Computed values

HSE06 run on Na2Se3 (space group Cmc21) finished: calculated electronic band gap = 1.28 eV
HSE06 run on AsI3 (space group P6_3/mmc) finished: calculated electronic band gap = 2.02 eV [observed: AsI3 (R-3): band gap = 2.54 eV (single crystal, linear extrapolation to 0 K)]
HSE06 run on ClO2PbSb (space group Cmcm) finished: calculated electronic band gap = 2.84 eV
DD-r2SCANH with spin-orbit coupling run on Hf2Li10MoN8 (space group P2_1/m) finished: calculated electronic band gap = 3.65 eV
rev-vdW-DF2 run on ClILu2O2 (space group P4/nmm) finished: calculated electronic band gap = 3.22 eV
HSE06 run on Hg2O12Sr2U3 (space group C2/m) finished: calculated electronic band gap = 2.45 eV
HSE06 run on NiSiSe (space group Pca21) finished: calculated electronic band gap = 0.37 eV
HSE06 run on Sn2WO6 (space group P3) finished: calculated electronic band gap = 1.89 eV
HSE06 run on pyrite-type Se2Zn finished: calculated electronic band gap = 1.67 eV
r2SCAN run on COsTc2 (space group P6_3/mmc) finished: calculated electronic band gap = 0.00 eV
r2SCAN run on HgS2Sr (space group R-3m) finished: calculated electronic band gap = 2.50 eV
HSE06 run on NaSeTeZr (space group R3m) finished: calculated electronic band gap = 0.00 eV